Calculated properties

| formula | space group | functional | absorption cross section per particle volume (C_abs/V) for a small sphere immersed in water, 400 to 700 nm [μm²/μm³] | absorption cross section per particle volume (C_abs/V) for a small sphere immersed in water, 700 to 1350 nm [μm²/μm³] |
|---|---|---|---|---|
| Mg3PdZn | C2/m | r2SCAN meta-GGA | 13 | 3.4 |
| FeO4Sr2 | I4/mmm | r²SCAN+U | 8.6 | 15 |